Computed values

At the PBEsol level, LiNiSb (P6_3/mmc) (wavelength: 633, thickness: 10) shows a least plasma energy over polarisations of 4.86 eV, a reflectance at 633 nm of 56 %, a plasmonic quality −ε1/ε2 at 633 nm of 0.50, a lightness L* of 76, a redness a* of 0.00 and a yellowness b* of 18.